Simulation summary

According to GW (G₀W₀@r2SCAN), a (111)-oriented surface of ordered Mg₂Si₀.₂₅Sn₀.₇₅ (Pm3̄m) (7.7 Å film) has a computed bandgap energy of 1.1 eV.
At the HSE03 level, a (101̄0)-oriented surface of Y₃Sb₂S (P3̄m1) (14.4 Å film) shows a computed bandgap energy of 0.0 eV.
According to LDA, the (110) surface of CaGaI3 (C2/m) (19.4 Å film) has a computed bandgap energy of 2.9 eV.
At the GGA-PBEsol level, the (101) surface of VPd5Cu4 (P4/mmm) (11.8 Å film) shows a computed bandgap energy of 0.0 eV.
According to LDA, Ge2Se3 (C2/m) has a computed bandgap energy of 0.0 eV. In the lab, Ge2Se3 (amorphous) shows an optical gap of 1.8 eV.
According to TPSSh, Sb₄SiSe₇S (R3m) has a computed bandgap energy of 1.1 eV.
According to GGA-PBEsol, a (110)-oriented surface of GaAlGe (F4̄3m) (8.8 Å film) has a computed bandgap energy of 0.0 eV.
According to GGA-PBEsol, a (112̄0)-oriented surface of KBrF₆ (R3̄m) (7.7 Å film) has a computed bandgap energy of 4.0 eV.
At the HSE06 level, Sc3RhCo2Ge3 (Amm2) shows a computed bandgap energy of 0.0 eV.
According to HSE06, the (110) surface of LiSb3O4Cl2 (Amm2) (3.7 Å film) has a computed bandgap energy of 3.9 eV.
According to HSE06, Cu6HfZr2As6 (P-31m) has a computed bandgap energy of 0.0 eV.
At the HISS+SOC level, In₈Ga₄Sb₅P₇ (C2) shows a computed bandgap energy of 0.8 eV.
At the HSE12s level, a (010)-oriented surface of CdHg₄SSe₄ (Imm2) (8.6 Å film) shows a computed bandgap energy of 1.4 eV.
According to optB88-vdW, a (110)-oriented surface of CsAuC₂ (P4/mmm) (13.4 Å film) has a computed bandgap energy of 1.8 eV.
According to HSE06, a (10-10) film of Hf2Ni4ZnGa (about 10 Å thick) has a computed bandgap energy of 0.0 eV.
According to HSE06+D3, Al₂Ga₄Te₃S₃ (Cm) has a computed bandgap energy of 2.4 eV.
According to HSE06, a (001)-oriented surface of GaAl₂PAs₂ (Immm) (22.7 Å film) has a computed bandgap energy of 0.0 eV.
At the HSE06 level, a (112̄0)-oriented surface of FrYO₂ (P6₃/mmc) (7.1 Å film) shows a computed bandgap energy of 2.8 eV.
At the mBEEF level, Hf₃TaS₂Te₅Se (Pm) shows a computed bandgap energy of 0.0 eV.
According to r²SCAN, PdAl (Pnma) has a computed bandgap energy of 0.0 eV.
According to HSE12+SOC, HgB₂C₈N₈ (P3̄m1) has a computed bandgap energy of 6.9 eV.
According to LDA, Y₂VAsO₈ (I4̄m2) has a computed bandgap energy of 3.4 eV.
According to HISS, a (112̄0)-oriented surface of Cd₂Hg₃S₂Te₃ (R3m) (6.6 Å film) has a computed bandgap energy of 2.0 eV.
According to HSE06, a (110)-oriented surface of BaSrMgAs₂ (Cmc2₁) (13.1 Å film) has a computed bandgap energy of 1.4 eV.
According to vdW-DF, a (110)-oriented surface of Hf₄CuZn (P4/mmm) (8.9 Å film) has a computed bandgap energy of 0.0 eV.
According to optPBE-vdW, a (010)-oriented surface of AgCuAl (P2₁/m) (8.8 Å film) has a computed bandgap energy of 0.0 eV.
At the HSE06 level, Ti3MoRu2 (P4/mmm) shows a computed bandgap energy of 0.0 eV.
At the GGA-PBEsol level, CuAgSnS₂Se (P2₁) shows a computed bandgap energy of 0.0 eV.
At the r²SCAN level, CrCo₅ (Amm2) (remark: doubtful) shows a computed bandgap energy of 0.0 eV.
According to HSE06, the (101) surface of Sc4ZrPd5 (P4/mmm) (9.5 Å film) has a computed bandgap energy of 0.0 eV.
At the HSE06 level, a (0001)-oriented surface of NiCu₂Sn₄ (R3̄m) (8.8 Å film) shows a computed bandgap energy of 0.0 eV.
At the HSEsol level, GdZnAsO (P4/nmm) shows a computed bandgap energy of 1.7 eV.